Simulation summary

crystal	space group	system	method	computed bandgap energy [eV]	experiment
beta-Si3N4	P6_3/m	+1.12% shear strain between [0001] and [1-100]	r2SCAN+D3(BJ)	4.99	unstrained Si3N4 (amorphous): band gap = 5.0 eV (approximate value)